{"formula": "TaTiN2", "sg": "P4/mmm", "xc": "PBE+rVV10L", "electronic DOS in a window of about ±0.4 eV centered on the Fermi energy [states/eV per atom]": 0.434}
{"formula": "InGaAsSb", "sg": "P3m1", "case": "Sn incorporated on the Sb sublattice, +0.5% biaxial strain in the (0001) plane (indexed on the ordered cell), 11.1% Sn doping", "xc": "PBE", "electronic DOS in a window of about ±0.4 eV centered on the Fermi energy [states/eV per atom]": 0.163}
{"formula": "TiSiGe", "sg": "Fdd2", "xc": "PBEsol", "electronic DOS in a window of about ±0.4 eV centered on the Fermi energy [states/eV per atom]": 0.354}
{"formula": "ZrPtSi2", "sg": "Pmma", "xc": "WC", "electronic DOS in a window of about ±0.4 eV centered on the Fermi energy [states/eV per atom]": 0.519}
{"formula": "IrRh2Sn", "sg": "I4/mmm", "xc": "rSCAN", "remark": "doubtful", "electronic DOS in a window of about ±0.4 eV centered on the Fermi energy [states/eV per atom]": 0.934}
{"formula": "WMo3Pt2Ag2", "sg": "Pm", "case": "Mg incorporated on the Ag sublattice (next to 2 Ag, 6 Mo and 4 Pt), with 25% magnesium", "xc": "rev-vdW-DF2", "electronic DOS in a window of about ±0.4 eV centered on the Fermi energy [states/eV per atom]": 0.784}
{"formula": "NbW3S7Se", "sg": "P3m1", "case": "Sb substituting for S (site 1 of 7), 1 in 21", "xc": "GFN1-xTB (tight binding)", "remark": "doubtful: the average over energy may be far from the value at the Fermi level itself, and can even change the other way", "electronic DOS in a window of about ±0.4 eV centered on the Fermi energy [states/eV per atom]": 0.351}
{"formula": "Ti2NbAl9", "sg": "C2/m", "xc": "r2SCAN", "electronic DOS in a window of about ±0.4 eV centered on the Fermi energy [states/eV per atom]": 0.337}
{"formula": "ZrSnTe4", "sg": "P-3m1", "xc": "PBEsol", "electronic DOS in a window of about ±0.4 eV centered on the Fermi energy [states/eV per atom]": 0.430}
{"formula": "CoCuAl2", "sg": "P4/mmm", "case": "Cd incorporated on the Al sublattice, 1 out of 16", "xc": "PBEsol", "remark": "doubtful: the cells may be in different spin or electronic states, so their differences needn't come from the stated change", "electronic DOS in a window of about ±0.4 eV centered on the Fermi energy [states/eV per atom]": 0.416, "spin polarisation of the electronic states near the Fermi level [%]": 1.26, "total spin moment m_s of the cell [Bohr magnetons]": 2.934, "largest atomic spin magnetic moment [Bohr magnetons]": 0.428}
{"formula": "CoPtNiAl3", "sg": "C2/m", "case": "Ir incorporated on the Pt sublattice, 1 out of 4", "xc": "PBE", "electronic DOS in a window of about ±0.4 eV centered on the Fermi energy [states/eV per atom]": 0.511, "spin polarisation of the electronic states near the Fermi level [%]": -10.08, "largest atomic spin magnetic moment [Bohr magnetons]": 0.669}
{"formula": "PtPdGeSi", "sg": "Pmn2_1", "xc": "PBEsol", "electronic DOS in a window of about ±0.4 eV centered on the Fermi energy [states/eV per atom]": 0.266}
{"formula": "PtSeTe", "sg": "P3m1", "xc": "PBEsol", "remark": "doubtful", "electronic DOS in a window of about ±0.4 eV centered on the Fermi energy [states/eV per atom]": 0.330}
{"formula": "CuBr2", "sg": "C2/m", "case": "Al substituting for Cu, under -0.8% of biaxial strain in the (001) plane, 25% Al", "xc": "GFN1-xTB (tight binding)", "remark": "doubtful: the average over energy may be far from the value at the Fermi level itself, and can even change the other way", "electronic DOS in a window of about ±0.4 eV centered on the Fermi energy [states/eV per atom]": 0.659}
{"formula": "orthorhombic CoTe2", "sg": "Pnnm", "case": "Ni incorporated on the Co sublattice, with 25% nickel", "xc": "PBE", "remark": "doubtful", "electronic DOS in a window of about ±0.4 eV centered on the Fermi energy [states/eV per atom]": 0.730, "total spin moment m_s of the cell [Bohr magnetons]": 0.000, "largest atomic spin magnetic moment [Bohr magnetons]": 0.000}
{"formula": "Si3CGe2", "sg": "I-4m2", "xc": "revPBE", "electronic DOS in a window of about ±0.4 eV centered on the Fermi energy [states/eV per atom]": 0.115}